First-principles data

compound	symmetry	theory	remark	energy of mixing from BaSrSi and BaSrGe in the F-43m structure [meV/atom]
cubic Sr4Ba4Si3Ge	No. 215	TPSSh	doubtful: it includes the strain energy of another functional's geometry	0.062